Crystal; Space group; System; Method; Remark; Substitution energy E_sub [eV]
rock-salt PbSe; -; P(Pb), 1 in 16; MS1; doubtful: it includes the strain energy of another functional's geometry; 2.36
PdZn7; Fm-3m; Al(Zn) (next to 12 Zn), 1 in 28; BEEF-vdW; doubtful: it includes the strain energy of another functional's geometry; 0.18
KZn4P3; R-3m; Cu substituting for Zn (4-fold site), 1 in 16; DFT-HSE06; doubtful: it includes the strain energy of another functional's geometry; 0.70
Ga7P2As2Sb3; Cm; Se(Sb) (site 1 of 3), 1 in 9; DFT-HSE06; doubtful: it includes the strain energy of another functional's geometry; -0.09
ordered Sn0.5Ge0.5Te; Cm; Sb(Sn) (site 3 of 4), 1 in 12; DFT-PBEsol; -; 0.86
YCuIn; P31m; Au(Cu) (next to 3 In and 6 Y), 1 in 9; MACE-MPA-0 (machine-learned potential); -; -1.00
RbKSb2S4; C2; Sn substituting for Sb (site 2 of 2), 1 in 8; SevenNet-l3i5 (machine-learned potential); -; 0.00
Na2H4BO4Cl; P4/nmm; Br(Cl), 1 in 4; SevenNet-l3i5 (machine-learned potential); -; 0.46
RhCu3Al6; P3m1; In(Al) (site 1 of 6), 1 in 18; DFT-r2SCAN; -; 0.60
cubic antiperovskite Sr3SnO; -; S(O), 1 in 7; r2SCAN+D3(BJ)-ATM; -; 2.34
Mg2Sc2Ir4B; I4/mmm; Cd(Mg), 1 in 8; GAM; doubtful: it includes the strain energy of another functional's geometry; 0.61
Zn2Mo3O8; P6_3mc; Sn(Zn) (4-fold site), 1 in 4; DFT (LDA); doubtful: it includes the strain energy of another functional's geometry; 2.75
Mg4Pt5Al; P4/mmm; In(Al), 1 in 4; BEEF-vdW; doubtful: it includes the strain energy of another functional's geometry; 1.86
TiMoCoAl; F-43m; Mn(Mo), 1 in 8; DFT-r2SCAN; -; -0.82
rock-salt ZrN; Fm-3m; Re substituting for Zr, 1 in 16; DFT (LDA); doubtful: it includes the strain energy of another functional's geometry; 5.19
α-WO3; P4/ncc; Zn(W), 1 in 8; BLYP; doubtful: it includes the strain energy of another functional's geometry; 11.28